First-principles data

At the r²SCAN ΔSCF on r²SCAN+rVV10 geometries level, a surface Y atom (bonded to 6 O, and to Cl of the adsorbate; 1.5 Å below the adsorbate-free surface's top heavy atom; one of 4 alike) beside reacted HfCl4 (split into Cl3Hf (on O and Y) and Cl (on Y)) on hydroxylated bixbyite Y2O3(111), with 3.1 bridging OH per nm² (coverage 0.52 per nm²) (remark: its lab check passed, but had no case like this; other products may be lower; less sure for a transition metal in a compound) shows a core-level Y 3d5/2 binding-energy shift (relative to the substrate's own line) of 0.44 eV, an initial-state part of the Y 3d5/2 shift (relative to the substrate's own line) of 0.44 eV and a final-state (screening) part of the Y 3d5/2 shift (relative to the substrate's own line) of 0.00 eV.